{"formula": "ZrTaAu8", "sg": "Cmmm", "xc": "EAM (force field)", "remark": "doubtful: it relaxed to a cell whose proportions differ from the given one's by over 8%", "volume [Å³ per atom]": 18.1}
{"formula": "Cr6FePd5", "sg": "Immm", "xc": "PET-OMat-S (machine-learned potential)", "volume [Å³ per atom]": 14.0}
{"formula": "LuLaO3", "sg": "P3m1", "case": "+1.5% uniaxial strain along [11-20]", "xc": "PBEsol", "volume [Å³ per atom]": 14.3}
{"formula": "CuSrTeO6", "sg": "P-31c", "xc": "r2SCAN", "volume [Å³ per atom]": 13.6}
{"formula": "Cu7S5SeTe", "sg": "R3m", "case": "at 9 GPa", "xc": "r2SCAN", "volume [Å³ per atom]": 17.0}
{"formula": "Al2Ga4N5P", "sg": "Cm", "xc": "PET-OMAD-S (machine-learned potential)", "volume [Å³ per atom]": 12.4}
{"formula": "NiFe2Mn", "sg": "P4/mmm", "case": "-0.8% biaxial strain in the (001) plane", "xc": "PBEsol", "remark": "doubtful", "volume [Å³ per atom]": 10.4}
{"formula": "CrCo4", "sg": "I4/m", "xc": "PBEsol", "remark": "doubtful", "volume [Å³ per atom]": 10.3}